Compound; Theory; Remark; ΔH‡ (298 K), one step [kJ/mol]
gas-phase reaction Mo(O)Et4 → Mo(O)HEt3 + C2H4; ωB97M(2)//ωB97M-V; not checked against measurements; 92.0